When Be3AlAsTe3 (Pmn21) is calculated with HSEsol, the volume is 22.1 Å³ per atom.